First-principles data

Within PET-OMat-S (machine-learned potential), V4AgAlC2 (No. 187) is found to have an energy of formation of -0.40 eV/atom.
Ga3AlN2P2 (No. 35) was studied in MS1, where its energy of formation equals -0.36 eV/atom.
BaSr3ZnCd (No. 38) was studied in DFT (r2SCAN), where its energy of formation equals -0.18 eV/atom.
LaPd3Au2 (No. 191) was studied in hybrid DFT (HSE06) (remark: doubtful: it includes the strain energy of another functional's geometry), where its energy of formation equals -0.71 eV/atom.
Within MACE-MPA-0 (machine-learned potential), Y3HfZn4 (No. 123) is found to have an energy of formation of -0.30 eV/atom.
InGaAl2P4 (No. 111) was studied in DFT-LDA (remark: doubtful: it includes the strain energy of another functional's geometry), where its energy of formation equals -0.44 eV/atom.
BaCa2LaAu (No. 123) was studied in MS-B86bl (remark: doubtful: it includes the strain energy of another functional's geometry), where its energy of formation equals -0.29 eV/atom.
Within r2SCAN+SOC, ZrV2N3 (No. 129) is found to have an energy of formation of -1.31 eV/atom.
Within SCAN, Pb2TiS3Se3 (No. 156) (remark: doubtful: it includes the strain energy of another functional's geometry) is found to have an energy of formation of -0.42 eV/atom.
Within DFT (PBEsol), Au2Na5Ag (P-4m2) is found to have an energy of formation of -0.11 eV/atom.
TiSi3C4 (No. 160) was studied in r2SCAN+rVV10 (remark: doubtful: it includes the strain energy of another functional's geometry), where its energy of formation equals -0.28 eV/atom.
Within PET-OMAD-S (machine-learned potential), ordered Sn0.6Si0.3Ge0.1 (No. 160) is found to have an energy of formation of 0.11 eV/atom.
ordered MgS0.6Se0.4 (No. 8) was studied in DFT (r2SCAN), where its energy of formation equals -1.58 eV/atom.
Within PET-OMat-S+D3(BJ) (machine-learned potential), K2ThIBr5 (No. 8) is found to have an energy of formation of -1.96 eV/atom.
Within DFT (PBEsol), Au2MgSiTe4 (I-4) is found to have an energy of formation of -0.17 eV/atom.
V2CPb (No. 194) was studied in LAK (remark: doubtful: it includes the strain energy of another functional's geometry), where its energy of formation equals -0.13 eV/atom.
CsRb2InBrCl3 (Pm) was studied in DFT (PBEsol), where its energy of formation equals -1.65 eV/atom.
Within hybrid DFT (HSE06), Zr2HfN (No. 71) (remark: doubtful: it includes the strain energy of another functional's geometry) is found to have an energy of formation of -0.99 eV/atom.
AuSi2P3 (No. 44) was studied in vdW-DF-cx, where its energy of formation equals -0.09 eV/atom.
InIBr2 (No. 8) was studied in MACE-MPA-0+D3(BJ) (machine-learned potential), where its energy of formation equals -1.05 eV/atom.
Within PET-OMat-S+D3(BJ) (machine-learned potential), AgLaTe2 (No. 166) is found to have an energy of formation of -0.91 eV/atom.
Within DFT-LDA, Ni5PtB6 (Cm) (remark: doubtful: it includes the strain energy of another functional's geometry) is found to have an energy of formation of -0.12 eV/atom.
TiVSeTe3 (No. 156) was studied in DFT-LDA, where its energy of formation equals -0.54 eV/atom.
La3Ge (Pm-3m) was studied in AM05, where its energy of formation equals -0.42 eV/atom.
Within hybrid DFT (HSE06), AuAs (No. 139) (remark: doubtful: it includes the strain energy of another functional's geometry) is found to have an energy of formation of 0.13 eV/atom.
SrSc2O4 (Ama2) was studied in DFT-LDA (remark: doubtful: it includes the strain energy of another functional's geometry), where its energy of formation equals -3.47 eV/atom.
Within DFT-LDA, ordered TiS1.25Te0.75 (No. 156) (remark: doubtful: it includes the strain energy of another functional's geometry) is found to have an energy of formation of -1.20 eV/atom.
Within hybrid DFT (HSE06), SrCu2P (No. 119) (remark: doubtful: it includes the strain energy of another functional's geometry) is found to have an energy of formation of -0.46 eV/atom.
Within DFT (PBEsol), Li2InBS4 (I-4) is found to have an energy of formation of -0.88 eV/atom.
VAgZn2 (No. 123) was studied in hybrid DFT (HSE06), where its energy of formation equals -0.01 eV/atom.
HfGaS (P4/nmm) was studied in DFT (r2SCAN), where its energy of formation equals -1.15 eV/atom.
Within PET-OMAD-S (machine-learned potential), Ba3PdAs4 (No. 71) is found to have an energy of formation of -0.89 eV/atom.